Computed values

Hf2Sb [I4/mmm], (001) facet, t_film = 9.4 Å by r²SCAN+rVV10 → electronic density of states near the Fermi level (within about 0.2 eV) 1.364 states/eV per atom
Ti7Rh [Immm], (100) facet, t_film = 6.1 Å by DFT-PBEsol → electronic density of states near the Fermi level (within about 0.2 eV) 1.808 states/eV per atom
YZnRhGe2 [I-4m2], (100) facet, t_film = 8.0 Å by DFT (LDA) → electronic density of states near the Fermi level (within about 0.2 eV) 0.516 states/eV per atom
NiAlGe [F-43m] by DFT (LDA) → electronic density of states near the Fermi level (within about 0.2 eV) 0.340 states/eV per atom, mean carrier speed at the Fermi energy 9.013 10⁵ m/s
Nb3Cr [Fm-3m], (110) facet, t_film = 11.2 Å by DFT-r2SCAN → electronic density of states near the Fermi level (within about 0.2 eV) 1.179 states/eV per atom
Ni5Ga2Sb [I4/mmm], (100) facet, t_film = 9.3 Å by r²SCAN+rVV10 (remark: doubtful: the average over energy may be far from the value at the Fermi level itself, and can even change the other way) → electronic density of states near the Fermi level (within about 0.2 eV) 0.586 states/eV per atom
YbCuBi [P63mc], (10-10) facet, t_film = 15.9 Å by v2-sregTM → electronic density of states near the Fermi level (within about 0.2 eV) 0.189 states/eV per atom
Ba3Pd3Cu, thin film exposing the (001) face, ~15 Å thick, indexed on the ordered crystal's axes, outermost Pd replaced by Rh by DFT-HSE06 → electronic density of states near the Fermi level (within about 0.2 eV) 0.380 states/eV per atom
NbGeTe4 [Cmc21], freestanding sheet, 2 monolayers by HSE06+D3(BJ) → electronic density of states near the Fermi level (within about 0.2 eV) 0.290 states/eV per atom
ReFeP, (010) film, about 8 Å thick, with Cr for the outermost Fe by DFT-HSE06 → electronic density of states near the Fermi level (within about 0.2 eV) 0.241 states/eV per atom, spin polarization ratio near the Fermi energy 33.90 %, largest atomic spin magnetic moment 3.374 μB
Y2PdGe [P21/m], (010) facet, t_film = 12.8 Å by DFT-r2SCAN → electronic density of states near the Fermi level (within about 0.2 eV) 0.324 states/eV per atom
Zr3Pd2Al [P4/mmm], (110) facet, t_film = 8.5 Å by DFT-HSE06 → electronic density of states near the Fermi level (within about 0.2 eV) 0.915 states/eV per atom
IrPt3 [Pm-3m], (311) surface, 11.7 Å film by r²SCAN+D3(BJ) → electronic density of states near the Fermi level (within about 0.2 eV) 1.337 states/eV per atom
CaYPt4Sn2 [P-6m2], (11-20) facet, t_film = 4.5 Å by DFT-HSE06 (remark: doubtful) → electronic density of states near the Fermi level (within about 0.2 eV) 0.472 states/eV per atom
YAuSi [P-62m], (10-10) surface, 12.0 Å film by TM → electronic density of states near the Fermi level (within about 0.2 eV) 0.353 states/eV per atom
V2CSn MAX phase, (11-20) facet, t_film = 6.2 Å by DFT-r2SCAN → electronic density of states near the Fermi level (within about 0.2 eV) 0.806 states/eV per atom
WMoCr [P4/nmm], (100) facet, t_film = 9.1 Å by DFT-HSE06 → electronic density of states near the Fermi level (within about 0.2 eV) 0.523 states/eV per atom
Mg3Y3Zn2Al [P-62m], (10-10) facet, t_film = 6.6 Å by DFT-r2SCAN → electronic density of states near the Fermi level (within about 0.2 eV) 0.948 states/eV per atom
MnAu2Ag6 [C2/m] by DFT-PBEsol → electronic density of states near the Fermi level (within about 0.2 eV) 0.344 states/eV per atom, spin polarization ratio near the Fermi energy -20.06 %, Voigt–Reuss–Hill shear modulus 35.56 GPa, Hill Young's modulus EH 97.70 GPa, largest atomic spin magnetic moment 4.075 μB, Poisson's ratio (Hill) 0.374
MnGaSn [I4/mmm], (001) facet, t_film = 6.1 Å by DFT-r2SCAN → electronic density of states near the Fermi level (within about 0.2 eV) 0.480 states/eV per atom, spin polarization ratio near the Fermi energy 19.66 %, largest atomic spin magnetic moment 3.847 μB
Pd2Au3CuSn6 [P-3m1], (10-10) facet, t_film = 10.9 Å by DFT-HSE06 → electronic density of states near the Fermi level (within about 0.2 eV) 0.412 states/eV per atom
MoPt2 [Immm] by r²SCAN+rVV10 → electronic density of states near the Fermi level (within about 0.2 eV) 0.603 states/eV per atom, mean carrier speed at the Fermi energy 5.383 10⁵ m/s
Hf3SiN [Cmcm] by optB88-vdW → electronic density of states near the Fermi level (within about 0.2 eV) 0.392 states/eV per atom
Mg8Au3Bi2 [Cmmm], (010) facet, t_film = 21.9 Å by DFT-HSE06 → electronic density of states near the Fermi level (within about 0.2 eV) 0.230 states/eV per atom
ZrAuCu [P-6m2], (11-20) facet, t_film = 13.4 Å by DFT-r2SCAN → electronic density of states near the Fermi level (within about 0.2 eV) 0.805 states/eV per atom
Au3GaSn [P21/m], (010) facet, t_film = 4.2 Å by WC → electronic density of states near the Fermi level (within about 0.2 eV) 0.361 states/eV per atom
AgIn3 [P-6m2] by DFT-PBEsol → electronic density of states near the Fermi level (within about 0.2 eV) 0.429 states/eV per atom, mean carrier speed at the Fermi energy 10.37 10⁵ m/s
Ag4In5 [C2/m], (100) surface, 5.0 Å film by v2-sregTM → electronic density of states near the Fermi level (within about 0.2 eV) 0.449 states/eV per atom
TaRu5Si4 [P4/mmm], (110) facet, t_film = 4.1 Å by vdW-DF-C09 → electronic density of states near the Fermi level (within about 0.2 eV) 0.841 states/eV per atom
body-centered cubic Au, (311) facet, t_film = 6.4 Å by r²SCAN+SOC → electronic density of states near the Fermi level (within about 0.2 eV) 0.312 states/eV per atom
Ta2Nb2Ru [I4/mmm], (001) facet, t_film = 16.3 Å by DFT-PBEsol → electronic density of states near the Fermi level (within about 0.2 eV) 1.262 states/eV per atom
RuNi4Al5 [P4/mmm] by DFT (LDA) → electronic density of states near the Fermi level (within about 0.2 eV) 0.460 states/eV per atom